compound & space group & system & method & remark & result \\
\hline
W$_{3}$GeSi$_{5}$ & Fmm2, orthorhombic & (001) in-plane biaxial strain of +4.5%, no out-of-plane cell relaxation & DFT (PBEsol) & doubtful: the average over energy may be far from the value at the Fermi level itself, and can even change the other way & average DOS within approximately ±0.2 eV of the Fermi level 0.110 states/eV per atom \\
LiHgB$_{2}$C$_{2}$ & P-3m1, trigonal & - & DFT-LDA & - & average DOS within approximately ±0.2 eV of the Fermi level 0.238 states/eV per atom \\
AlB2-type TaB2 & P6/mmm & - & DFT (PBEsol) & - & average DOS within approximately ±0.2 eV of the Fermi level 0.322 states/eV per atom; average band velocity magnitude at E$_{F}$ 8.899 10⁵ m/s \\
NbW2Mo2 & Fmm2 & -1.5% biaxial strain in the (001) plane & DFT (PBE) & - & average DOS within approximately ±0.2 eV of the Fermi level 0.479 states/eV per atom; strain energy 10.17 meV atom⁻¹; ⟨σ$_{∥}$⟩ (tension positive) -6.842 GPa \\
VTa$_{2}$N$_{3}$ & P-6m2, hexagonal & - & DFT (PBEsol) & doubtful & average DOS within approximately ±0.2 eV of the Fermi level 0.079 states/eV per atom \\
MgHgF$_{3}$ & Pm-3m, cubic & - & DFT-LDA & - & average DOS within approximately ±0.2 eV of the Fermi level 0.414 states/eV per atom \\
CoRh & P-6m2 & on the lattice of CoFe & DFT (PBEsol) & - & average DOS within approximately ±0.2 eV of the Fermi level 1.432 states/eV per atom; average band velocity magnitude at E$_{F}$ 3.121 10⁵ m/s; spin polarisation near the Fermi level 26.74 %; highest spin magnetic moment among all atomic sites 1.119 μ_B \\
Nb$_{3}$Sb & Pm-3n, cubic & +2% uniaxial deformation along [110] & DFT (PBEsol) & doubtful & average DOS within approximately ±0.2 eV of the Fermi level 0.494 states/eV per atom \\
TiVSi4 & Amm2 & +3% uniaxial strain along [001] & revTPSS & - & average DOS within approximately ±0.2 eV of the Fermi level 0.516 states/eV per atom \\
V$_{2}$N & I4$_{1}$/amd, tetragonal & - & DFT (PBE) & - & average DOS within approximately ±0.2 eV of the Fermi level 0.859 states/eV per atom \\
WRu2Al & Fm-3m & on the lattice of NbRu2Al & optB88-vdW & - & average DOS within approximately ±0.2 eV of the Fermi level 1.101 states/eV per atom; average band velocity magnitude at E$_{F}$ 2.309 10⁵ m/s \\
Nb3Co3SnGeSi2 & Pm & +1% uniaxial strain along [100] & DFT (PBEsol) & - & average DOS within approximately ±0.2 eV of the Fermi level 0.872 states/eV per atom; strain energy 0.572 meV atom⁻¹; uniaxial stress (tension positive) 0.775 GPa \\
HfTa4N5 & I4/mmm & at 3 GPa & r2SCAN meta-GGA & - & average DOS within approximately ±0.2 eV of the Fermi level 0.308 states/eV per atom \\
InBSF$_{4}$ & F-43m, cubic & - & DFT (PBE) & - & average DOS within approximately ±0.2 eV of the Fermi level 0.095 states/eV per atom \\
Pt$_{3}$Se$_{2}$Te$_{4}$ & Cm, monoclinic & - & PBE+D3(BJ) & - & average DOS within approximately ±0.2 eV of the Fermi level 0.353 states/eV per atom \\
CoPtSi$_{4}$ & P4/mmm, tetragonal & lattice parameters set to CoNiSi$_{4}$ values & WC+SOC & - & average DOS within approximately ±0.2 eV of the Fermi level 0.178 states/eV per atom \\
Mg$_{3}$Na$_{2}$P$_{2}$S & P4/mmm, tetragonal & lattice parameters set to Mg$_{3}$Ag$_{2}$P$_{2}$S values & r²SCAN+D4 & - & average DOS within approximately ±0.2 eV of the Fermi level 0.192 states/eV per atom \\
FePtNi$_{6}$ & Fm-3m, cubic & - & DFT (PBE) & - & average DOS within approximately ±0.2 eV of the Fermi level 1.186 states/eV per atom; spin polarisation near the Fermi level -70.22 %; highest spin magnetic moment among all atomic sites 3.081 μ_B \\
RhCu$_{2}$Al$_{6}$ & I4/mmm, tetragonal & under 3 GPa & r2SCAN meta-GGA & - & average DOS within approximately ±0.2 eV of the Fermi level 0.314 states/eV per atom \\
WSbF & P-6m2, hexagonal & - & PW91 & doubtful & average DOS within approximately ±0.2 eV of the Fermi level 1.046 states/eV per atom \\
hcp Au & P63/mmc & - & LDA+SOC & doubtful & average DOS within approximately ±0.2 eV of the Fermi level 0.334 states/eV per atom \\
Cu$_{3}$Ag$_{3}$Sn$_{2}$ & R3m, rhombohedral & - & DFT-LDA & - & average DOS within approximately ±0.2 eV of the Fermi level 0.214 states/eV per atom \\
LaO & Fm-3m & - & WC & - & average DOS within approximately ±0.2 eV of the Fermi level 0.495 states/eV per atom; average band velocity magnitude at E$_{F}$ 7.098 10⁵ m/s \\
Fe$_{6}$PtNi & P4/mmm, tetragonal & (110) in-plane biaxial strain of -2.25%, no out-of-plane cell relaxation & DFT-LDA & - & average DOS within approximately ±0.2 eV of the Fermi level 1.163 states/eV per atom; spin polarisation near the Fermi level -41.63 %; highest spin magnetic moment among all atomic sites 2.562 μ_B \\